Calculated properties

At the HSE06 ΔSCF on r2SCAN geometries level, an In atom (with a share of the trapped electrons; neighbours O at 2.03, 2.22, 2.24 and 2.27 Å; nearest metal Ga at 2.69 Å; 1.77 Å from the defect) at an O vacancy (charge 0; the missing O was bonded to 3 In and 1 Ga; nearest metals Ga at 1.4 Å, In at 1.8 Å, In at 2.3 Å, In at 2.9 Å and Ga at 3.7 Å) in amorphous mixed oxide of indium, gallium and zinc in the atomic proportions 3:2:1 (remark: not checked against measurements; a learned potential made the glass; the structure isn't a minimum in HSE06) shows an In 3d chemical shift in binding energy, referenced to the average of all In sites in the defect-free film of -0.22 eV.
At the transition-state theory on r2SCAN+rVV10 level, the reaction P-O + H2O → P-OH + H-O of one molecule with one P-O bond in phosphosilicate glass (PSG) with P:Si = 1:8 (Si32P4O74 model) (a single typical 1.59 Å bond between the attacked P (bound to 4 O) and the leaving O (bound to 2 P, bond angle 133°)) (remark: not checked against measurements; the glass is a bond-switching model; the highest of 2 saddles; the H passes by way of another atom; a higher saddle may lie on the way; no tunnelling or back reaction) shows a log10 of the pre-exponential factor in s⁻¹ at 900 °C, including the zero-point contribution of 11.9.
At the optB88-vdW//rev-vdW-DF2 level, Ir(CH2CHCH)(CO)3/Ir(111) (remark: the same calculation in rev-vdW-DF2 missed its lab check; some starts fell apart, so it may be short-lived) shows a formation energy ΔE_f with respect to solid iridium and gaseous CH4, H2O and H2 of 6.11 eV.
According to LAK on r2SCAN geometries, a Ga atom (bonded to 4 O at 1.82 to 1.89 Å) in amorphous mixed oxide of indium, gallium and zinc in the atomic proportions 4:2:3 (undefected host, quenched structure no. 3) (remark: such values missed their lab check; a learned potential made the glass) has a ⁷¹Ga C_Q of 17.4 MHz.